{"compound": "polar-face SiO2/4H-SiC structure with one Si atom near the interface replaced by V", "system": "1.3 Å into the 4H-SiC from interface 2, the C face, (000-1), of 4H-SiC against SiO2, at a site bonded to 4 C", "method": "r2SCAN", "remark": "one site in one model; one charge is only metastable; includes a wider rearrangement of the stack; not converged with the cell's size", "Fermi level above the 4H-SiC VBM at which charge states -1 and -2 have equal formation energy [eV]": 2.63, "Fermi level above the 4H-SiC VBM at which charge states -1 and -3 have equal formation energy [eV]": 2.87, "Fermi level above the 4H-SiC VBM at which charge states -2 and -3 have equal formation energy [eV]": 3.11}